Simulation summary

formula & space group & case & method & remark & a_iso(²⁷Al) [MHz] & ²⁷Al anisotropic hyperfine constant b (A∥ = a + 2b) [MHz] \\
\hline
α-Al2O3 & R-3c & interstitial O next to interstitial O, charge -1, spin 1/2, about C1 symmetry, nucleus: Al with 7 O at 1.89 to 2.17 Å, 1.91 Å from the atom with the most spin & hybrid DFT (HSE06) & this charge is never the stable one; the isotropic part lacks core polarization & -40.5 & 0.90 \\